PBEsol gives KLi2Sb (space group Pmmn) (remark: doubtful) a mean electronic relative permittivity of 6.839 and a long-wavelength refractive index (mean over directions) of 2.615.

rVV10 gives selenium replacing sulfur (site 2 of 4) in NbS4Te4W3 (space group Pm, #6) (1 of 8 replaced) a density of states within about 0.4 eV of the Fermi level of 0.427 states/eV per atom.

PBEsol predicts that AgCs2CuNa4O4 (space group Cmmm, #65) (remark: doubtful: it relaxed to a cell whose proportions differ from the given one's by over 8%) has a volume of 18.2 Å³ per atom.

rVV10 predicts that a neutral sulfur antisite on the molybdenum site (site 1 of 4) in Mo4SSe5Te2 (space group P1, #1) (pure-element reservoirs, 24-atom supercell) (remark: doubtful: it relaxed to a cell whose proportions differ from the given one's by over 8%) has a formation energy of 4.13 eV.

r²SCAN predicts that the (010) surface of GeNi2SiTi2 (space group Pmc21, #26) (14.0 Å thick layer) has a surface energy of 2.47 J/m².

r²SCAN predicts that the (11-20) surface of Ag3AuIn (space group R3m, #160) (7.4 Å thick layer) has a work function of 4.24 eV.

HSE06 gives a neutral Ge vacancy in YNi2GeP (space group I4mm) (25-atom cell) a density of states within about 0.4 eV of the Fermi level of 0.391 states/eV per atom.

r²SCAN predicts that the (110) surface of NSeTi3 (space group Cmcm, #63) (12.2 Å thick layer) has a work function of 3.57 eV.

WC gives the (100) surface of Cd3SSeTe (space group Imm2) (8.7 Å film) an electron affinity of 4.30 eV.

r²SCAN predicts that lead replacing vanadium in A15 IrV3 (1 of 24 replaced) has a lattice constant a of 4.790 Å, a mean distance from the doped site to its 14 nearest neighbours of 2.853 Å and a change in volume per atom of 2.161 %.

rev-vdW-DF2 predicts that an isolated sheet of Cl2O4Sr (space group Ccce, #68) (1-layer) has a mean electron effective mass of 0.94 electron masses.

HSE06 gives gold replacing copper in Cu4RbSe3 (space group P4/mmm, #123) (1 of 16 replaced) a density of states within about 0.4 eV of the Fermi level of 0.362 states/eV per atom.

HSE06 predicts that the (100) surface of B4NbTi2 (space group Immm, #71) (7.6 Å thick layer) has a calculated band gap of 0.00 eV.

PBEsol gives a neutral Ga-on-In antisite in InGaB2As4 (space group P1) (32-atom cell, from the pure elements) a formation energy of -0.62 eV.

WC predicts that the (110) surface of TaCu2Al (space group P4mm) (8.0 Å film) has a work function of 4.25 eV.

PET-OMat-S (machine-learned potential) predicts that the (101) surface of NiAuIn4 (space group P4/mmm) (3.7 Å film) has a surface energy of 0.53 J/m².